Q: What does r²SCAN+SOC give for a neutral Ga-on-P antisite in FrGaP (Immm) (30-atom cell)?
A: The density of states within about 0.4 eV of the Fermi energy is 0.224 states/eV per atom.

Task: estimate the HSE12s result for a neutral Ti vacancy (next to 8 Ti and 4 Zn) in Ti4Zn (I4/mmm) (25-atom cell).
Answer: density of states within about 0.4 eV of the Fermi energy 0.742 states/eV per atom